[r2SCAN] Co at the Ru(0001)/Ti(0001) coincidence interface, 1.01 nm² of interface per solute atom, supercell with 16:13 surface cells, rotation angle 13.9°, in-plane strains in Ti of 2.2% and 2.2% (remark: not checked against measurements; an idealized interface, with no sites tried inside the Ti): energy change on moving the solute from a substitutional site in bulk Ru to the most stable segregation site = -0.53 eV